Computed values

## C6H6* + O* → cyclo[CCHCHCHCHCH]* + OH* on the Ir(100) surface
RPBE//rev-vdW-DF2 results
activation barrier from the separately adsorbed reactants: 1.18 eV

## the reaction H2O* + O* → 2 OH* on Si-terminated Mo3Si(110) precovered with 11.8 O per nm², 1.35 nm² cell
r²SCAN+rVV10//rev-vdW-DF2 results
remark: the same calculation in rev-vdW-DF2 missed its lab check on clean surfaces' barriers; the surface itself rearranges; an adsorbed state may be short-lived; the layer has a lower arrangement that the search missed; the layer rearranges into a higher form than its reference, and a lower one may exist; a lower minimum lies just before the saddle; the top lies below the separated reactants or products
activation barrier from the separately adsorbed reactants: -0.12 eV

## reaction CH3NC(CH3)O* + O* → CH3C(O)NCH2* + OH* on the Cu(111) surface
r²SCAN+rVV10//rev-vdW-DF2 results
remark: the same calculation in rev-vdW-DF2 missed its lab check
activation barrier from the separately adsorbed reactants: 1.14 eV

## the reaction Ti(N(CH3)2)2(NH2)Cl* + H* → Ti(N(CH3)2)2(NH2)* + HCl* on N/Ti-terminated TiN(100)
optB88-vdW//rev-vdW-DF2 results
remark: the same calculation in rev-vdW-DF2 missed its lab check; the saddle is only one stage's, and another may be higher; freeing the products takes more than this barrier; DFT didn't follow the whole path; a reactant or product has no intact minimum
activation barrier from the separately adsorbed reactants: 2.46 eV

## reaction Ru(MeCp)2* + O* → Ru(MeCp)* + cyclo[C(CH3)(O)CHCHCHCH]* on Ru(0001) precovered with 7.5 O per nm², slab cell with a surface area of 1.59 nm²
r²SCAN+rVV10//rev-vdW-DF2 results
remark: the same calculation in rev-vdW-DF2 missed its lab check on clean surfaces' barriers; only an estimate, as no saddle converged
activation barrier from the separately adsorbed reactants: 2.32 eV

## reaction Cu(CH3CH(CH2)CH3)* + H* → Cu* + CH3CH(CH3)CH3* on Al/Cu-terminated η2-CuAl(001) (axes b < c < a)
r²SCAN+rVV10//rev-vdW-DF2 results
remark: the same calculation in rev-vdW-DF2 missed its lab check; a lower minimum lies just before the saddle
activation barrier from the separately adsorbed reactants: 1.09 eV

## Langmuir–Hinshelwood step cyclo[C(O)CCH2CHCHCHCHCH](a) + O(a) → cyclo[C(O)CCH2CHCHCCHCH](a) + OH(a) over Rh(100)
optB88-vdW//rev-vdW-DF2 results
remark: the same calculation in rev-vdW-DF2 missed its lab check; a lower path, on which other bonds change too, may exist
activation barrier from the separately adsorbed reactants: 1.38 eV

## surface reaction of adsorbed Si2H6 with adsorbed F, giving adsorbed SiH3SiH2 and HF, on Si-terminated C54-TiSi2(111) carrying 15.4 pre-adsorbed F per nm², slab cell with a surface area of 1.36 nm²
rev-vdW-DF2 results
remark: this method missed its lab check on clean surfaces' barriers; the surface itself rearranges; the layer rearranges into a lower form than its reference; it may split as it lands; an adsorbed state may be short-lived; the layer has a lower arrangement that the search missed; may include a further rebuilding of the surface
activation barrier from the separately adsorbed reactants: 2.20 eV

## bimolecular surface reaction of Al(CH3)2 and MoO2I2 adsorbates to Al(CH3)2I and MoO2I adsorbates on the (111) face of molybdenum
r²SCAN+rVV10//rev-vdW-DF2 results
remark: the same calculation in rev-vdW-DF2 missed its lab check; a bond is so stretched that an adsorbate may be little more than its pieces; the barrier may be far too high, as the path may not begin at the reactant's lowest pose; the path's real top is probably higher; only an estimate, as no saddle converged
activation barrier from the separately adsorbed reactants: 1.65 eV

## reaction Al(CH3CH(CH2)CH3)3Cl* + Co(tmeda)Cl* → Co(CH3CH(CH2)CH3)(tmeda)Cl* + Al(CH3CH(CH2)CH3)2Cl* on Al/Co-terminated CoAl(110), tmeda: tetramethylethylenediamine
rev-vdW-DF2 results
remark: this method missed its lab check; only an estimate, as no saddle converged
activation barrier from the separately adsorbed reactants: 2.08 eV

## surface step Al(N(CH3)2)3* + CuI* → Al(N(CH3)2)3I* + Cu* at θ-CuAl2 (101), Al/Cu termination
r²SCAN+rVV10//rev-vdW-DF2 results
remark: the same calculation in rev-vdW-DF2 missed its lab check; the path may rise further; only an estimate, as no saddle converged
activation barrier from the separately adsorbed reactants: 1.43 eV

## the reaction Ni(CH2CHCH2)* + H* → Ni* + CH3CHCH2* on Ni(111)
rev-vdW-DF2 results
remark: this method missed its lab check; the saddle is only one stage's, and another may be higher; DFT didn't follow the whole path
activation barrier from the separately adsorbed reactants: 0.79 eV

## conversion of adsorbed Hf(NH)Cl3 and adsorbed hydrogen into adsorbed Hf(NH)Cl2 and adsorbed HCl on Hf/N-terminated HfN(100)
RPBE//rev-vdW-DF2 results
remark: freeing the products takes more than this barrier; the path's real top is probably higher; only an estimate, as no saddle converged; a reactant or product has no intact minimum
activation barrier from the separately adsorbed reactants: 3.14 eV

## step SiH4* + F* -> SiH3* + HF* on Si-terminated tetragonal WSi2(112) at 16.9 F per nm² precoverage, slab cell with a surface area of 1.24 nm²
rev-vdW-DF2 results
remark: this method missed its lab check on clean surfaces' barriers; the surface itself rearranges; the layer rearranges into a lower form than its reference; the layer has a lower arrangement that the search missed; the layer rearranges into a higher form than its reference, and a lower one may exist; may include a further rebuilding of the surface
activation barrier from the separately adsorbed reactants: 2.41 eV

## surface reaction Si2H6(ads) + I(ads) → SiH3SiH2(ads) + HI(ads) on Si-terminated HfSi(210) (lattice parameters b < c < a)
optB88-vdW//rev-vdW-DF2 results
remark: the same calculation in rev-vdW-DF2 missed its lab check; an adsorbate has partly split; the barrier may be too low, as DFT didn't follow the whole path; the barrier may be far too high, as the path may not begin at the reactant's lowest pose
activation barrier from the separately adsorbed reactants: 1.77 eV

## adsorbed MoO2Br2 + adsorbed Si → adsorbed MoO2Br + adsorbed SiBr on Si-terminated Mo5Si3(110)
r²SCAN+rVV10//rev-vdW-DF2 results
remark: the same calculation in rev-vdW-DF2 missed its lab check
activation barrier from the separately adsorbed reactants: 1.19 eV

## ZrF4* + H* → ZrF3* + HF* step on the Si-terminated ZrSi2 (021) surface (cell axes ordered c < a < b)
r²SCAN+rVV10//rev-vdW-DF2 results
remark: the same calculation in rev-vdW-DF2 missed its lab check; the path's real top is probably higher; only an estimate, as no saddle converged
activation barrier from the separately adsorbed reactants: 2.13 eV

## reaction PtF6* + B* → PtF5* + BF* on the Pt(111) surface
rev-vdW-DF2 results
remark: this method missed its lab check
activation barrier from the separately adsorbed reactants: 0.40 eV

## Ti(CH3)Cl3(a) + H(a) → Ti(CH3)Cl2(a) + HCl(a) on Al3Ti(110) (Al-terminated)
r²SCAN+rVV10//rev-vdW-DF2 results
remark: the same calculation in rev-vdW-DF2 missed its lab check; may include the slab's own magnetism; DFT didn't follow the whole path
activation barrier from the separately adsorbed reactants: 1.90 eV

## reaction Ni(tmeda)(CH3)Cl* + H* → Ni(tmeda)Cl* + CH4* on Al-terminated Ni2Al3(10-11), tmeda: tetramethylethylenediamine
RPBE//rev-vdW-DF2 results
remark: a bond is so stretched that an adsorbate may be little more than its pieces; the barrier may be far too high, as the path may not begin at the reactant's lowest pose; only an estimate, as no saddle converged; further bonds break past the saddle
activation barrier from the separately adsorbed reactants: 2.35 eV

## the reaction Zn(C2H5)2F* + WOF3* → WO(C2H5)F3* + Zn(C2H5)F* on W(110)
optB88-vdW//rev-vdW-DF2 results
remark: the same calculation in rev-vdW-DF2 missed its lab check; an adsorbate has partly split; the path's real top is probably higher; only an estimate, as no saddle converged
activation barrier from the separately adsorbed reactants: 0.87 eV

## the reaction Ni(tmeda)Cl2* + Al(C2H5)3* → Ni(tmeda)Cl* + Al(C2H5)3Cl* on Al-terminated NiAl(100), tmeda: tetramethylethylenediamine
r²SCAN+rVV10//rev-vdW-DF2 results
remark: the same calculation in rev-vdW-DF2 missed its lab check; the barrier may be far too high, as the path may not begin at the reactant's lowest pose
activation barrier from the separately adsorbed reactants: 0.93 eV

## CH3CH(CH2)CH3 transfer from Al(CH3CH(CH2)CH3)3F* to IrF5* forming Al(CH3CH(CH2)CH3)2F* and Ir(CH3CH(CH2)CH3)F5* on Al/Ir-terminated IrAl(110)
rev-vdW-DF2 results
remark: this method missed its lab check; a bond is so stretched that an adsorbate may be little more than its pieces; the barrier may be far too high, as the path may not begin at the reactant's lowest pose; the path may not begin at the reactant's pose; only an estimate, as no saddle converged
activation barrier from the separately adsorbed reactants: 1.04 eV

## the reaction SiCl* + H* → HCl* + Si* on Ni/Si-terminated NiSi(010) (axes b < a < c)
optB88-vdW//rev-vdW-DF2 results
remark: the same calculation in rev-vdW-DF2 missed its lab check; only an estimate, as no saddle converged; the top lies below the separated reactants or products
activation barrier from the separately adsorbed reactants: 1.55 eV